Computed values

r²SCAN+rVV10 gives a top Al atom (originally bonded to 3 O and 3 F) carrying 3 I (the surface has 3 F fewer) on fluorinated α-Al2O3(0001) with 15.3 F/nm² (1.37 nm² cell) a Bader charge of the Al atom of 2.30 e, a total Bader charge of the ligands of -2.16 e, an outward displacement of the Al atom of 2.86 Å, a length of the Al atom's shortest bond to the surface of 1.90 Å and a number of the Al atom's remaining bonds to the surface of 1.
r²SCAN+rVV10 gives Pt_4 cluster supported on a WS2 monolayer (unreacted with the surface) (remark: this method missed its lab check) an energy of the heaped or upright form less the flat-lying form of -1.58 eV.
HSE06 (partly with r²SCAN force constants) + T-matrix and Boltzmann transport predicts that O on the P site (O_P) in cubic boron monophosphide (neutral, 1 unpaired electron, 1e20 defects/cm³) (remark: the same calculation in r2SCAN missed its lab check; leaves out scattering by the defect's spin or reorientation; from a small supercell, whose images affect the defect strongly) has a mean phonon-defect scattering rate from the mass change alone (1.5 THz) of 0.0077 ns⁻¹, a mean phonon-defect scattering rate from the mass change alone (2 THz) of 0.024 ns⁻¹, a mean phonon-defect scattering rate from the mass change alone (3 THz) of 0.13 ns⁻¹, a mean phonon-defect scattering rate from the mass change alone (4 THz) of 0.41 ns⁻¹, a mean phonon-defect scattering rate from the mass change alone (6 THz) of 2.5 ns⁻¹ and a mean phonon-defect scattering rate from the mass change alone (8 THz) of 12 ns⁻¹.
BEEF-vdW on rev-vdW-DF2 geometries predicts that an ordered monolayer of the carboxylic acid C13H26O2 (R-COOH → RCOO* + ½ H2, R = dodecyl) on bare Ru(0001) substrate (4.54 molecules per nm², 2 per cell) (remark: this kind of calculation missed its lab check; such changes were mostly too negative) has a change in work function on coating of -1.32 eV.